Simulation summary

harmonic transition-state theory on RPBE//rev-vdW-DF2 predicts that the reaction MoCp2* + O* → Mo(cyclo[CCHCHCHCH])(Cp)* + OH* on Mo(111) (remark: a lower minimum than the products' lies just after the saddle) has a log10 of the site-normalized backward rate constant in s⁻¹ at unit coverages, 300 °C of 7.1.

harmonic transition-state theory on r2SCAN+rVV10//rev-vdW-DF2 gives SiH$_{2}$F$_{2}$(ads) → SiH$_{2}$F(ads) + F(ads) on the Ru(0001) surface (remark: the same calculation in rev-vdW-DF2 missed its lab check on barriers; the path may rise further; it probably has a faster way to split; only an estimate, as no saddle converged; a reactant or product has no intact minimum) a log10 of the site-normalized backward rate constant in s⁻¹ at unit coverages, 300 °C of -2.3.